Computed values

| compound | space group | case | theory | remark | result |
|---|---|---|---|---|---|
| rhombohedral scandium copper phosphide (ScCu4P2) | R-3m | (11-20) face, 9.8 Å thick layer | MGGAC | - | electronic density of states near the Fermi level (within about 0.2 eV) 0.269 states/eV per atom |
| ruthenium copper oxide (RuCuO4) | - | slab cut parallel to the (010) plane, ~9 Å thick ({100} of the parent tetragonal lattice), outermost O replaced by S | GGA-PBEsol | - | electronic density of states near the Fermi level (within about 0.2 eV) 0.535 states/eV per atom |
| intermetallic Hf3Zn2In | - | slab cut parallel to the (101) plane, ~12 Å thick ({301} of the parent tetragonal lattice), outermost Zn replaced by Cu | r²SCAN | - | electronic density of states near the Fermi level (within about 0.2 eV) 0.917 states/eV per atom |
| CoPd | P-3m1 | (10-10) surface, 9.1 Å film | r²SCAN | - | electronic density of states near the Fermi level (within about 0.2 eV) 0.993 states/eV per atom; spin polarization near the Fermi level -61.21 %; maximum site-projected spin moment 2.164 μ_B |
| (001) orthorhombic intermetallic Au3Cu surface | Pmmn | 9.8 Å thick layer | r2SCAN+SOC | doubtful | electronic density of states near the Fermi level (within about 0.2 eV) 0.324 states/eV per atom |
| (101) tetragonal intermetallic Zr2TiZn3 surface | P4/mmm | 9.2 Å thick layer | vdW-DF3-opt1 | - | electronic density of states near the Fermi level (within about 0.2 eV) 1.105 states/eV per atom |
| (001) monoclinic intermetallic Rh4Co surface | C2/m | 11.2 Å thick layer | SOGGA | - | electronic density of states near the Fermi level (within about 0.2 eV) 1.700 states/eV per atom; spin polarization near the Fermi level -7.06 %; maximum site-projected spin moment 1.737 μ_B |
| intermetallic Pd4Au4Bi | - | slab cut parallel to the (100) plane, slab thickness of about 9 Å, indexed in the ordered cell, Au atoms nearest the surface replaced with Cd | GGA-PBEsol | - | electronic density of states near the Fermi level (within about 0.2 eV) 0.567 states/eV per atom |
| Co3Si | Pmmn | - | LDA | - | electronic density of states near the Fermi level (within about 0.2 eV) 1.180 states/eV per atom; spin polarization near the Fermi level -36.15 %; maximum site-projected spin moment 0.955 μ_B |
| trigonal molybdenum platinum carbide (Mo2PtC) | P-3m1 | (10-10) face, 5.0 Å thick layer | LDA | doubtful | electronic density of states near the Fermi level (within about 0.2 eV) 0.809 states/eV per atom |
| (100) orthorhombic intermetallic LaZnAl surface | Imm2 | 6.9 Å thick layer | HSE | - | electronic density of states near the Fermi level (within about 0.2 eV) 0.670 states/eV per atom |
| LaRhPdSbAs | - | slab cut parallel to the (100) plane, slab thickness of about 9 Å, indexed in the ordered cell, Rh atoms nearest the surface replaced with Ir | r²SCAN | - | electronic density of states near the Fermi level (within about 0.2 eV) 0.507 states/eV per atom |
| orthorhombic intermetallic TaRu | Cmmm | - | LDA | - | electronic density of states near the Fermi level (within about 0.2 eV) 0.871 states/eV per atom; average electron speed at the Fermi level 4.478 10⁵ m/s |
| CoNi4Si10 | I4/m | (101) surface, 9.1 Å film | GGA-PBEsol | - | electronic density of states near the Fermi level (within about 0.2 eV) 0.374 states/eV per atom |
| Ti4TaRu | C2/m | (110) surface, 11.6 Å film | optB88-vdW | - | electronic density of states near the Fermi level (within about 0.2 eV) 1.327 states/eV per atom |
| (10-11) rhombohedral intermetallic MoPd4 surface | R-3m | 7.1 Å thick layer | r²SCAN | doubtful | electronic density of states near the Fermi level (within about 0.2 eV) 1.428 states/eV per atom |
| intermetallic TiCoAl4 | - | slab cut parallel to the (010) plane, slab thickness of about 10 Å, indexed in the ordered cell, Al atoms nearest the surface replaced with Ge | GGA-PBEsol | - | electronic density of states near the Fermi level (within about 0.2 eV) 0.598 states/eV per atom |
| (110) cubic intermetallic TaFeRhZn surface | F-43m | 4.2 Å thick layer | vdW-DF | - | electronic density of states near the Fermi level (within about 0.2 eV) 0.873 states/eV per atom; spin polarization near the Fermi level -49.96 %; maximum site-projected spin moment 1.848 μ_B |
| tetragonal intermetallic FeCo5Ni2 | I4/mmm | - | HSE | - | electronic density of states near the Fermi level (within about 0.2 eV) 0.303 states/eV per atom; spin polarization near the Fermi level -33.33 %; maximum site-projected spin moment 3.244 μ_B |
| (001) orthorhombic intermetallic Ti2Pt3 surface | Cmcm | 9.2 Å thick layer | vdW-DF-cx | - | electronic density of states near the Fermi level (within about 0.2 eV) 0.668 states/eV per atom |
| (11-20) trigonal intermetallic Pt2Al3 surface | P-3m1 | 6.3 Å thick layer | vdW-DF-cx | doubtful | electronic density of states near the Fermi level (within about 0.2 eV) 0.317 states/eV per atom |
| (11-20) rhombohedral intermetallic Sr2PtAl surface | R3m | 10.8 Å thick layer | r²SCAN | - | electronic density of states near the Fermi level (within about 0.2 eV) 0.791 states/eV per atom |
| (100) tetragonal intermetallic LaZn3Al surface | I4mm | 8.6 Å thick layer | vdW-DF-cx | - | electronic density of states near the Fermi level (within about 0.2 eV) 0.572 states/eV per atom |
| tetragonal lanthanum ruthenium germanide (LaRuGe) | P4/nmm | - | HSE | - | electronic density of states near the Fermi level (within about 0.2 eV) 0.654 states/eV per atom |